Computed values

1. aqueous cleavage of the Si-O bond of SiH(SiH3)2-OH (a cluster model of silicon) by water (helped by H3PO4), 3 further explicit waters, etchant at 1 mol/L, associative path: ωB97M-V/SMD//B3LYP-D4 (remark: this method missed its lab check; the change with temperature is unreliable) ΔG‡(80 °C, largest rise from reactants or any earlier minimum) 70.6 kJ/mol, log10 of the pseudo-first-order Eyring rate constant per bond in s⁻¹ at 80 °C and 1 mol/L etchant 2.4, ΔG‡(160 °C, largest rise from reactants or any earlier minimum) 85.9 kJ/mol, log10 of the pseudo-first-order Eyring rate constant per bond in s⁻¹ at 160 °C and 1 mol/L etchant 2.6
2. silicon oxidation by aqueous H₂O₂ in the cluster approximation (Si-Si bond of SiH₂(SiH₃)-SiH₃), 6 further explicit waters, etchant at 1 mol/L, multistep oxidation: ωB97M-V/SMD//B3LYP-D4 (remark: this method missed its lab check; the change with temperature is unreliable) ΔG‡(80 °C, largest rise from reactants or any earlier minimum) 133.9 kJ/mol, log10 of the pseudo-first-order Eyring rate constant per bond in s⁻¹ at 80 °C and 1 mol/L etchant -6.9
3. hydrolytic cleavage of the Si-C linkage of SiF₃-C₂H₅ by H₃O⁺(aq) (cluster model, low-k film as deposited or plasma-treated), 3 further explicit waters, etchant at 1 mol/L, associative path: ωB97M-V/SMD//B3LYP-D4 (remark: this method missed its lab check; the change with temperature is unreliable; probably too high, as the hydronium must stay beside the bond) ΔG‡(80 °C, largest rise from reactants or any earlier minimum) 194.3 kJ/mol, log10 of the pseudo-first-order Eyring rate constant per bond in s⁻¹ at 80 °C and 1 mol/L etchant -15.9, ΔG‡(160 °C, largest rise from reactants or any earlier minimum) 211.7 kJ/mol, log10 of the pseudo-first-order Eyring rate constant per bond in s⁻¹ at 160 °C and 1 mol/L etchant -12.6
4. the aqueous cleavage of the Zr-O bond of Zr(OSiH3)2(OH)-OSiH3 (a cluster model of a silicate of Zr) by HF, 3 further explicit waters, etchant at 1 mol/L, a path on which the metal first binds the new group: ωB97M-V/SMD//B3LYP-D4 (remark: this method missed its lab check; the change with temperature is unreliable; the metal has fewer neighbors than in many solids, so may react far more easily than its film; the metal may hold too few waters; ωB97M-V's barriers on metals are below measured ones; forms with a further bridge, which can be much lower, were left out) ΔG‡(80 °C, largest rise from reactants or any earlier minimum) 57.0 kJ/mol, log10 of the pseudo-first-order Eyring rate constant per bond in s⁻¹ at 80 °C and 1 mol/L etchant 4.4
5. aqueous cleavage of the Si-O bond of Si(C(CH3)3)(CH3)2-OSiH3 (a cluster model of a silylated oxide or low-k film) by F⁻, 3 further explicit waters, etchant at 1 mol/L, associative path: ωB97M-V/SMD//B3LYP-D4 (remark: this method missed its lab check; the change with temperature is unreliable) ΔG‡(80 °C, largest rise from reactants or any earlier minimum) 118.0 kJ/mol, log10 of the pseudo-first-order Eyring rate constant per bond in s⁻¹ at 80 °C and 1 mol/L etchant -4.6
6. Si-N bond cleavage in Si(NHSiH₃)₂(NH₂)-NH₂ (silicon nitride cluster model) by HO₂⁻ in water, O-O bond of HO₂⁻ retained, 3 further explicit waters, etchant at 1 mol/L, associative path: ωB97M-V/SMD//B3LYP-D4 (remark: this method missed its lab check; the change with temperature is unreliable; ωB97M-V's Si-N barriers are far below those from measured etch rates) ΔG‡(80 °C, largest rise from reactants or any earlier minimum) 48.3 kJ/mol, log10 of the pseudo-first-order Eyring rate constant per bond in s⁻¹ at 80 °C and 1 mol/L etchant 5.7
7. aqueous cleavage of the Si-O bond of SiF-O at a corner of the prism Si6O9, on the edge between its two triangles, whose other corners bear H (a cluster model of SiO2) by water, 3 further explicit waters, in pure water, associative path: ωB97M-V/SMD//B3LYP-D4 (remark: this method missed its lab check; the change with temperature is unreliable) ΔG‡(80 °C, largest rise from reactants or any earlier minimum) 69.8 kJ/mol, log10 of the pseudo-first-order Eyring rate constant per bond in s⁻¹ at 80 °C in pure water 2.5, ΔG‡(160 °C, largest rise from reactants or any earlier minimum) 84.1 kJ/mol, log10 of the pseudo-first-order Eyring rate constant per bond in s⁻¹ at 160 °C in pure water 2.8
8. Ge–Si oxidation reaction between ClO⁻ and the GeH(SiH₃)₂–SiH₃ molecular cluster model of SiGe in aqueous solution, 3 further explicit waters, etchant at 1 mol/L, multistep oxidation: ωB97M-V/SMD//B3LYP-D4 (remark: this method missed its lab check; the change with temperature is unreliable; only the oxidant's O transfer was searched, and its Cl transfer may be much faster; ωB97M-V's barriers for Ge and SiGe are far above those from measured etch rates) ΔG‡(80 °C, largest rise from reactants or any earlier minimum) 62.2 kJ/mol, log10 of the pseudo-first-order Eyring rate constant per bond in s⁻¹ at 80 °C and 1 mol/L etchant 3.7
9. the aqueous cleavage of the Si-O bond of SiF3-OSi(OH)3 (a cluster model of SiO2) by OH⁻, 6 further explicit waters, etchant at 1 mol/L, associative path: ωB97M-V/SMD//B3LYP-D4 (remark: this method missed its lab check; the change with temperature is unreliable) ΔG‡(80 °C, largest rise from reactants or any earlier minimum) 58.5 kJ/mol, log10 of the pseudo-first-order Eyring rate constant per bond in s⁻¹ at 80 °C and 1 mol/L etchant 4.2
10. the aqueous cleavage of the Ge-O bond of Ge(OH)-OGeOH (a cluster model of GeO) by water, 3 further explicit waters, in pure water, associative path: ωB97M-V/SMD//B3LYP-D4 (remark: this method missed its lab check; the change with temperature is unreliable) ΔG‡(80 °C, largest rise from reactants or any earlier minimum) 39.7 kJ/mol, log10 of the pseudo-first-order Eyring rate constant per bond in s⁻¹ at 80 °C in pure water 7.0, ΔG‡(160 °C, largest rise from reactants or any earlier minimum) 55.3 kJ/mol, log10 of the pseudo-first-order Eyring rate constant per bond in s⁻¹ at 160 °C in pure water 6.3